Simulation summary

compound & symmetry & system & functional & result \\
\hline
GeIrSe & P21/c & - & r²SCAN+rVV10 & ρ 10.61 g/cm^3; decomposition energy (negative if stable) -48 meV atom⁻¹; atomization energy per atom 5.29 eV/atom \\
KNaNi2O4 & P1 & temperature: 300 & r²SCAN+U & four-phonon scattering fraction for heat-carrying modes at 300 K from the Boltzmann transport equation with r2SCAN+U 10.0 %; MFP above which phonons contribute half of κL at 300 K from the Boltzmann transport equation with r²SCAN+U 5.5 nm \\
AgCu3O4 & P42/m & - & r²SCAN+U & ρ 6.90 g/cm^3; decomposition energy (negative if stable) 43 meV atom⁻¹ \\
Al2SiO4F2 & P42/mnm & - & r2SCAN meta-GGA & total magnetic moment per atom 0.00 μB per atom \\